First-principles data

| crystal | space group | case | functional | result | measured |
|---|---|---|---|---|---|
| YRhSi3 | I4mm, no. 107 | nonmagnetic calculation | r²SCAN | theoretical density 5.44 g/cc; cohesive energy 5.52 eV/atom; DOS(EF) 0.29 per eV per atom | - |
| CaTb2Mg2Ni3 | Cm, no. 8 | - | GGA-PBEsol | theoretical density 6.03 g/cc; DOS(EF) 0.72 per eV per atom | - |
| ZrNF | R-3m, no. 166 | - | r2SCAN+D4 | theoretical density 5.87 g/cc; energy relative to competing phases 36 meV per atom | - |
| CaY2Te4 | Fd-3m, no. 227 | - | r²SCAN | theoretical density 4.49 g/cc; energy relative to competing phases 75 meV per atom; cohesive energy 4.46 eV/atom | - |
| Tl2Zn3Ga4S12 | I-4, no. 82 | - | r2SCAN+rVV10 | theoretical density 4.60 g/cc; energy relative to competing phases 51 meV per atom; cohesive energy 3.52 eV/atom | - |
| BaCo2Al9 | P6/mmm, no. 191 | - | r²SCAN | theoretical density 3.89 g/cc; energy relative to competing phases -61 meV per atom; cohesive energy 4.07 eV/atom; DOS(EF) 0.13 per eV per atom | - |
| Rh4Ga3Ge | Im-3m, no. 229 | - | r²SCAN | theoretical density 10.49 g/cc; energy relative to competing phases 88 meV per atom; cohesive energy 4.87 eV/atom; DOS(EF) 0.75 per eV per atom | - |
| BaZrO3 | R-3 | - | r2SCAN+rVV10 | theoretical density 5.67 g/cc; energy relative to competing phases 142 meV per atom; cohesive energy 6.87 eV/atom | BaZrO3 (Pm-3m): density 6.26 g/cm³ (pycnometry) |
| glaserite-type K3ScV2O8 | - | - | r²SCAN | theoretical density 3.07 g/cc; energy relative to competing phases -32 meV per atom; cohesive energy 5.53 eV/atom | - |
| LaZrSn | I4/mmm, no. 139 | - | r2SCAN+rVV10 | theoretical density 6.64 g/cc; energy relative to competing phases 12 meV per atom; cohesive energy 5.21 eV/atom; DOS(EF) 0.48 per eV per atom | - |
| Na9Li19Si7O28 | P1, no. 1 | - | r²SCAN | theoretical density 2.52 g/cc | - |
| Pt2In3 | P-3m1, no. 164 | - | r2SCAN+rVV10 | theoretical density 12.29 g/cc; energy relative to competing phases 0 meV per atom; cohesive energy 4.63 eV/atom; DOS(EF) 0.20 per eV per atom | - |
| ThHfSi | I4/mmm | - | r²SCAN | theoretical density 10.31 g/cc; cohesive energy 6.23 eV/atom; DOS(EF) 1.067 per eV per atom | - |
| Ni2Ga2Si | I4/mmm | - | r²SCAN | theoretical density 7.37 g/cc; energy relative to competing phases 222 meV per atom; cohesive energy 4.13 eV/atom; DOS(EF) 0.52 per eV per atom | - |
| L10 PtZn | P4/mmm | - | r²SCAN | theoretical density 15.29 g/cc; energy relative to competing phases -79 meV per atom; cohesive energy 4.21 eV/atom; DOS(EF) 0.21 per eV per atom | - |
| MgPdAs | Pnma, no. 62 | - | GGA-PBE | theoretical density 6.44 g/cc; energy relative to competing phases 15 meV per atom; cohesive energy 3.26 eV/atom; DOS(EF) 0.40 per eV per atom | - |
| Cu8Sn2S9 | P1, no. 1 | - | GGA-PBEsol | theoretical density 4.95 g/cc; DOS(EF) 0.42 per eV per atom | - |
| La2CdSe4 | I-42d | - | r2SCAN+rVV10 | theoretical density 6.42 g/cc; energy relative to competing phases 74 meV per atom; cohesive energy 4.76 eV/atom | La2CdSe4 (Th3P4 type, I-43d): density 6.58 g/cm³ (calculated from lattice parameter, X-ray) |
| AlB2-type ScB2 | P6/mmm | - | GGA-PBE | theoretical density 3.67 g/cc; energy relative to competing phases -448 meV per atom; cohesive energy 6.38 eV/atom; DOS(EF) 0.32 per eV per atom | density 3.67 g/cm³ (hexagonal, theoretical density) |
| Y2PBr2 | R-3m | - | vdW-DF3-opt2 | theoretical density 4.61 g/cc; energy relative to competing phases -75 meV per atom; DOS(EF) 0.26 per eV per atom | - |
| Y3InN | Pm-3m, no. 221 | - | GGA-PBE | theoretical density 5.86 g/cc; energy relative to competing phases -109 meV per atom; cohesive energy 5.06 eV/atom; DOS(EF) 0.41 per eV per atom | - |
| Rh3InC | Pm-3m, no. 221 | - | r²SCAN | theoretical density 10.63 g/cc; energy relative to competing phases 32 meV per atom; cohesive energy 5.47 eV/atom; DOS(EF) 0.17 per eV per atom | - |
| Cu3PS4 | I-42m, no. 121 | - | r2SCAN+rVV10 | theoretical density 4.28 g/cc; energy relative to competing phases 7 meV per atom; cohesive energy 3.90 eV/atom | - |
| Cu6Ga4S9 | P1, no. 1 | - | r²SCAN | theoretical density 4.59 g/cc; energy relative to competing phases 43 meV per atom; cohesive energy 3.82 eV/atom | - |
| Be2ZrTe4 | R-3m, no. 166 | - | r2SCAN+rVV10 | theoretical density 5.62 g/cc; energy relative to competing phases 112 meV per atom; cohesive energy 4.00 eV/atom; DOS(EF) 0.21 per eV per atom | - |
| Na3CuF4 | P-3m1, no. 164 | - | r²SCAN | theoretical density 3.30 g/cc; energy relative to competing phases 54 meV per atom | - |
| Rb2Ba2Te3 | I213 | - | r²SCAN | theoretical density 4.64 g/cc; energy relative to competing phases 51 meV per atom; cohesive energy 3.45 eV/atom | - |
| CsIr2Si2 | I4/mmm, no. 139 | - | r2SCAN+rVV10 | theoretical density 8.05 g/cc; energy relative to competing phases 107 meV per atom; cohesive energy 5.59 eV/atom; DOS(EF) 0.49 per eV per atom | - |
| CaScGa | I4/mmm | - | GGA-PBE | theoretical density 3.25 g/cc; energy relative to competing phases 70 meV per atom; cohesive energy 3.26 eV/atom; DOS(EF) 0.28 per eV per atom | - |
| Sr3LaRhO6 | R-3c | - | r²SCAN | theoretical density 6.11 g/cc; energy relative to competing phases -12 meV per atom; cohesive energy 5.62 eV/atom | - |
| RaPtP | P213, no. 198 | - | r²SCAN | theoretical density 10.11 g/cc; energy relative to competing phases 22 meV per atom; cohesive energy 4.63 eV/atom; DOS(EF) 0.31 per eV per atom | - |
| TlVO3·H2O | P21, no. 4 | - | r²SCAN | theoretical density 5.02 g/cc; energy relative to competing phases 33 meV per atom; cohesive energy 4.52 eV/atom | - |